Calculated properties

hydroxylated rutile SnO2(110) with terminal OH at 4.7 nm⁻² and bridging OH at 4.7 nm⁻², reaction O-Sn(NMe2)3* + H2O → O-Sn(NMe2)2(OH)* + HNMe2 (co-reactant's ligand exchange; following O-H* + Sn(NMe2)4 → O-Sn(NMe2)3* + HNMe2; the grafted Sn is bonded to one O and one OH of the surface), surface supercell of 1.29 nm² by rev-vdW-DF2//r²SCAN+rVV10 (remark: not checked against measurements; other bonds change too; sensitive to the slab's thickness) → reaction energy ΔE, separated reactants → separated products -0.84 eV
elementary step NH2* + * → NH* + H* on Mo(110) by RPBE//rev-vdW-DF2 (remark: not checked against measurements) → ΔE of reaction with adsorbates at infinite separation -0.81 eV
reaction CH3C(O)CHC(CH2)O* → CH3C(CH)O* + CH2CO* on Si-terminated MnP-type RhSi(011) (axes b < a < c) by optB88-vdW//rev-vdW-DF2 (remark: not checked against measurements) → ΔE of reaction with adsorbates at infinite separation 0.60 eV
CH2CH* + O* → C2H2* + OH* on Ni(111) by optB88-vdW//rev-vdW-DF2 (remark: not checked against measurements) → ΔE of reaction with adsorbates at infinite separation -0.40 eV
surface reaction NH3* + O* → NH2* + OH* on the Si-terminated NbSi2(10-12) surface by rev-vdW-DF2 (remark: not checked against measurements; the surface itself rearranges) → ΔE of reaction with adsorbates at infinite separation -0.18 eV
a-Si2N2O with mixed termination (1.7 NH2 + 3.4 OH + 3.4 NH per nm²), reaction N-H* + SiHCl3 → N-SiHCl2* + HCl, supercell area of 1.18 nm² by optB88-vdW//r²SCAN+rVV10 (remark: not checked against measurements; its edge-sharing tetrahedra may be unusually reactive; one patch of a glass that a learned potential made; the product isn't quite the equation's; the slab has a lower form) → overall reaction energy, separated reactants to separated products -0.09 eV
a-TiO2 slab with 4.1 surface OH per nm², reaction O-H* + Ru(tmm)(CO)3 → O-Ru(CO)3(tmm·H)* (Ru(tmm)(CO)3 = tricarbonyl(trimethylenemethane)ruthenium) at a full inhibitor layer of acetylacetone (enol) (bound by Hacac + OH* → C5H7O2* + H2O; 2.0 per nm²), supercell area of 1.46 nm² by r²SCAN+rVV10 (remark: not checked against measurements; one patch of a glass that a learned potential made) → adsorbed-product state energy with respect to the isolated reactants -0.27 eV
bare TiN(100), reaction [C4H9S]* + ZrCl4 → Cl* + [C4H9S]ZrCl3 at a full inhibitor layer of butanethiol (bound by BuSH → C4H9S* + ½ H2; 5.6 per nm²), 1.78 nm² cell by r²SCAN+rVV10 (remark: not checked against measurements; in the adsorbed product the ligand only bridges to the surface; other bonds change too; the reference layer relaxed to a lower form) → adsorbed-product state energy with respect to the isolated reactants 0.58 eV
reaction Ti(CH3NCH2)(N(CH3)2)* → Ti(N(CH3)2)* + CH3NCH2* on Si-terminated TiSi(210) (axes b < c < a) by r²SCAN+rVV10//rev-vdW-DF2 (remark: this method puts whole depositions too far uphill) → ΔE of reaction with adsorbates at infinite separation 1.05 eV
elementary step SiH2I2* → SiHI2* + H* on the Si-terminated (011) surface of PtSi (axes b < a < c) by r²SCAN+rVV10//rev-vdW-DF2 (remark: not checked against measurements) → ΔE of reaction with adsorbates at infinite separation -1.63 eV
a-Al2O3 slab with 7.2 surface OH per nm², reaction O-H* + Ru(dmbd)(CO)3 → O-Ru(CO)3(dmbd·H)* (Ru(dmbd)(CO)3 = tricarbonyl(2,3-dimethylbutadiene)ruthenium), supercell area of 1.11 nm² by rev-vdW-DF2//r²SCAN+rVV10 (remark: not checked against measurements; one patch of a glass that a learned potential made; the slab has a lower form) → adsorbed-product state energy with respect to the isolated reactants -0.17 eV
SiF* → F* + Si* on the Si-terminated C54-TiSi2(111) surface by r²SCAN+rVV10//rev-vdW-DF2 (remark: not checked against measurements; the surface itself rearranges) → ΔE of reaction with adsorbates at infinite separation 0.09 eV